{"compound": "Sr2TiRuO6", "space_group": "I4/m", "system": "+0.5% biaxial strain in the (100) plane", "method": "MACE-MPA-0 (machine-learned potential)", "strain energy per atom [meV per atom]": 0.489, "half-trace of the in-plane stress tensor (compression negative) [GPa]": 1.257}
{"compound": "tetragonal Li₂PdH₄", "space_group": "No. 139", "system": "+1.5% equibiaxial strain in (001)", "method": "DFT (PBEsol)", "strain energy per atom [meV per atom]": 0.895, "half-trace of the in-plane stress tensor (compression negative) [GPa]": 1.350}
{"compound": "GaAlP2", "space_group": "P-4m2", "system": "+1.5% uniaxial strain along [100], other dimensions held", "method": "PBE+D3(BJ)", "strain energy per atom [meV per atom]": 2.212, "stress along the uniaxial loading direction (positive for tension) [GPa]": 2.303}
{"compound": "trigonal Mg₂ZnO₃", "space_group": "No. 164", "system": "-2.4% equibiaxial strain in (0001)", "method": "DFT (r2SCAN)", "strain energy per atom [meV per atom]": 14.77, "half-trace of the in-plane stress tensor (compression negative) [GPa]": -10.47}
{"compound": "NiO", "system": "2D slab, uniaxially strained in-plane by +2.4%, normal to a shortest lattice vector, remaining dimensions unchanged", "method": "rigid-ion Morse (force field)", "strain energy per atom [meV per atom]": 8.044, "uniaxial stress (tension positive) [N/m]": 2.524}
{"compound": "MgPb3O4", "space_group": "I4mm", "system": "+2.25% biaxial strain in the (001) plane, other dimensions held", "method": "rev-vdW-DF2", "strain energy per atom [meV per atom]": 7.726, "half-trace of the in-plane stress tensor (compression negative) [GPa]": 2.955}
{"compound": "rhombohedral Ta₄Nb₃C₇", "space_group": "No. 160", "system": "biaxially strained by +2% in the (0001) plane, cell otherwise fixed", "method": "PET-OMat-S (machine-learned potential)", "strain energy per atom [meV per atom]": 18.33, "half-trace of the in-plane stress tensor (compression negative) [GPa]": 12.54}
{"compound": "W6Ag", "space_group": "Fmmm", "system": "+0.8% biaxial strain in the (100) plane", "method": "DFT (PBE)", "remark": "doubtful", "strain energy per atom [meV per atom]": 2.541}
{"compound": "Zr2Ti2CrN5", "space_group": "Immm", "system": "+4.5% uniaxial strain along [100], other dimensions held", "method": "PET-OMat-S (machine-learned potential)", "strain energy per atom [meV per atom]": 25.88, "stress along the uniaxial loading direction (positive for tension) [GPa]": 16.58}
{"compound": "Fe5Co4Pd", "space_group": "P4/mmm", "system": "+2% biaxial strain in the (001) plane", "method": "EAM (force field)", "remark": "doubtful: it relaxed to a cell whose proportions differ from the given one's by over 8%", "strain energy per atom [meV per atom]": 3.439, "half-trace of the in-plane stress tensor (compression negative) [GPa]": 2.501}
{"compound": "rhombohedral ScGeSbTe₄", "space_group": "No. 160", "system": "-1% equibiaxial strain in (0001)", "method": "rVV10", "strain energy per atom [meV per atom]": 1.379, "half-trace of the in-plane stress tensor (compression negative) [GPa]": -0.707}
{"compound": "orthorhombic SiO₂", "space_group": "No. 40", "system": "+1% equibiaxial strain in (100)", "method": "non-SCC DFTB (tight binding)", "strain energy per atom [meV per atom]": 0.633, "half-trace of the in-plane stress tensor (compression negative) [GPa]": 0.728}